compound	space group	case	method	mean NN distance [Å]	mean distance between the erbium site and the 10 closest atoms [Å]
orthorhombic YErC₄	Cmmm	using the LaYC₄ cell parameters	GGA-PBEsol	1.708	2.702